First-principles data

When a neutral Nb-on-Al antisite (NbAl) in Sr3NbAl2O9 in #164 (45-atom simulation cell, with respect to the elemental phases) is calculated with PBEsol, the formation energy is -3.34 eV. When substitutional Ca on the Sr site (CaSr) in SrPdSn3 in #107 (site fraction 1/5) is calculated with r²SCAN+SOC (remark: doubtful: it includes the strain energy of another functional's geometry), the substitution energy is 0.54 eV.